Formula, Space group, Theory, Result
BiBaK, "F-43m, no. 216", r2SCAN meta-GGA, mass per unit volume 4.36 g cm⁻³; cohesive energy 2.61 eV atom⁻¹
NiFeW2Si2, "Cmcm, no. 63", r2SCAN meta-GGA, mass per unit volume 12.24 g cm⁻³; cohesive energy 6.07 eV atom⁻¹; Fermi-level density of states 0.54 per eV per atom
potassium ferrite (KFeO2), "P2_12_12_1, no. 19", PBE+U, mass per unit volume 3.16 g cm⁻³
UAgCaCl6, "P-6, no. 174", r²SCAN+rVV10, mass per unit volume 4.88 g cm⁻³; decomposition energy ΔE_d (compound minus competing phases) 38 meV/atom; cohesive energy 4.27 eV atom⁻¹